First-principles data

## Ta2VWC3 [Cm]
PBEsol results
remark: doubtful: two programs disagree under PBEsol
extinction coefficient k at 589 nm: 3.093
extinction coefficient k at 193 nm: 2.285

## Li4CdN2 [C2/m], biaxially strained by +2.4% in the (0001) plane, cell otherwise fixed
PBE0-1/3 results
remark: doubtful
extinction coefficient k at 589 nm: 0.000

## Lu3ScSb4 [Pm-3m], -3% uniaxial strain along [111]
PBEsol results
remark: doubtful
extinction coefficient k at 589 nm: 2.171

## CaNi2As2 [P4/nmm]
r²SCAN results
remark: doubtful
extinction coefficient k at 589 nm: 2.507